Formula & Case & Theory & Remark & Result \\
\hline
regular As-As bond with added H and OH near the interface of Al2O3 on As-terminated In0.5Ga0.5As(001) & 1.2 Å below the upper Al₂O₃/As-terminated In₀.₅Ga₀.₅As(001) interface (interface 1), in the In₀.₅Ga₀.₅As & TASK & one site in one model; a metastable level in HSE06; a lower structure may be missing; the same calculation in HSE06 missed its lab check & (-1/-2) charge transition level above the VBM of In₀.₅Ga₀.₅As 0.15 eV \\
the reaction Al(acac)* → Al* + acac* on Rh(100) & acac: acetylacetonate & harmonic transition-state theory on r2SCAN+rVV10//rev-vdW-DF2 & the same calculation in rev-vdW-DF2 missed its lab check on barriers; DFT didn't follow the whole path & log10 of the forward rate constant in s⁻¹ at 200 °C -0.4; log10 of the forward rate constant in s⁻¹ at 300 °C 2.0; log10 of the forward rate constant in s⁻¹ at 400 °C 3.7; log₁₀(k_−1/s⁻¹), reverse step, per site with θ = 1 for each reacting adsorbate, T = 300 °C 7.3 \\
periclase (MgO) & Sc substituting for Mg, defect charge of +1 & HSE06 (partly with r2SCAN force constants) + T-matrix & not checked against measurements; the defect's scattering is probably a little low; a charged defect's resonance can depend on the cell's size & lowest resonance frequency of phonon scattering from scattering phase shifts, sharp and broad resonances alike 11 THz \\
reactant complex of the gas-phase protolysis Mo((CH3)3CN)2Cl2 + CH3OH → Mo((CH3)3CN)2(CH3O)Cl + HCl & in the singlet electronic state & PBE0-D3(BJ)//ωB97X-D3(BJ) & not checked against measurements & enthalpy change from the free reactants at 298 K -44.6 kJ/mol \\
bare monoclinic HfO2(-111) & Cl atom (bonded to Ta, and to Hf of the surface; one of 2 alike) of intact adsorbed TaCl5, coverage 0.76 per nm² & r2SCAN on r2SCAN+rVV10 geometries & - & ground-state q_Bader(Cl) -0.63 e; final-state Bader charge of Cl, including the core-hole charge 0.03 e; Bader electron gain ΔN of the adsorbate in response to core ionization (overestimates the transferred charge) 0.18; max–min spread in initial-state Cl 2p3/2 chemical shifts among like atoms 0.23 eV \\
rutile SnO₂ & Mn substituting for Sn, charge 0, spin 3/2, about D2h symmetry, nucleus: Sn with 6 O at 2.05 to 2.08 Å, 3.15 Å from the atom with the most spin, mean of 2 alike & DFT-HSE06 & the isotropic part lacks core polarization & a_iso(¹¹⁹Sn) -97.6 MHz; anisotropic part (A∥ − a)/2 of the ¹¹⁹Sn hyperfine interaction -3.18 MHz \\
N₂H₄(a) → NH₂NH(a) + H(a) on Ir(111) precovered with 1.9 hexafluoroacetylacetonato ligands/nm² & 1.61 nm² cell, hfac: hexafluoroacetylacetonate & harmonic transition-state theory on RPBE//rev-vdW-DF2 & the barrier may be too high, as the path starts above the reactants' lowest state & log10 of the forward rate constant in s⁻¹ at 200 °C 5.7; log10 of the forward rate constant in s⁻¹ at 300 °C 7.0; log10 of the forward rate constant in s⁻¹ at 400 °C 8.0; log₁₀(k_−1/s⁻¹), reverse step, per site with θ = 1 for each reacting adsorbate, T = 300 °C 4.4 \\
reactant complex of the gas-phase abstraction Pt(CH3)2(cod) + Br → Pt(CH2)(CH3)(cod) + HBr & doublet; cod: 1,5-cyclooctadiene & ωB97M-V//ωB97X-D3(BJ) & not checked against measurements & enthalpy change from the free reactants at 298 K -97.6 kJ/mol \\
reaction SiF₄* → SiF₃* + F* on Si-terminated ZrSi₂(021) (axes c < a < b) & - & rev-vdW-DF2 & this method missed its lab check; DFT didn't follow the whole path & activation energy from the adsorbed reactant 0.26 eV; saddle-point energy with respect to the gaseous reactant 0.05 eV \\
HfO₂ (polar orthorhombic, No. 29) doped with La and V on 3.12% and 3.12% of the cation sites respectively & fully relaxed, single Hf₃₀LaVO₆₄ SQS & DFT-HSE06 & not checked against measurements & a 5.293 Å; b-axis lattice parameter 5.047 Å; unit-cell parameter c 5.081 Å \\
amorphous In-Ga-Zn oxide (In:Ga:Zn = 2:1:2) & O atom (bonded to 3 In and 1 Zn at 2.10 to 2.24 Å), defect-free, quenched sample 6 & HSE06 on r2SCAN geometries & such values missed their lab check; a learned potential made the glass & ¹⁷O quadrupole coupling constant (C_Q) 2.35 MHz \\
amorphous InGaO_x (In/Ga = 2/1) & In atom (bonded to 5 O; 3.70 Å from the defect) at interstitial H (charge -1; as a hydroxyl; nearest metals Ga at 2.5 Å, In at 2.6 Å, In at 2.7 Å, Ga at 2.8 Å and In at 3.5 Å) & LAK on r2SCAN geometries & such values missed their lab check, which had only other elements; a learned potential made the glass; it may ionize in a larger cell; metals trap two of the electrons, and in HSE06 such forms are almost never as stable as charge +1 & ¹¹⁵In quadrupolar coupling constant C_Q -363 MHz \\